When gaseous La(OMe) (name: methoxolanthanum) is calculated with ωB97M-V//ωB97X-D3(BJ), the La 5d character of the excess-electron orbital in the relaxed anion is 94 %, the excess-electron MO fraction outside the free atoms' occupied AO shells (optimized anion) is 6 % and the r.m.s. radius of the attached electron's orbital in the geometry-optimised anion is 2.0 Å.
When gaseous LaCl3(OH2) (name: aquatrichlorolanthanum) is calculated with ωB97M-V//ωB97X-D3(BJ), the La 5d character of the excess-electron orbital in the relaxed anion is 46 %, the La 6s character of the excess-electron orbital in the relaxed anion is 39 %, the excess-electron MO fraction outside the free atoms' occupied AO shells (optimized anion) is 13 % and the r.m.s. radius of the attached electron's orbital in the geometry-optimised anion is 2.4 Å.
We ran ωB97M-V//ωB97X-D3(BJ) on gaseous LaCp3 (name: tris(cyclopentadienyl)lanthanum) and found that its La 5d character of the excess-electron orbital in the relaxed anion is 68 %, its La 6s character of the excess-electron orbital in the relaxed anion is 16 %, its C 2p character of the excess-electron orbital in the relaxed anion is 12 % and its r.m.s. radius of the attached electron's orbital in the geometry-optimised anion is 2.6 Å.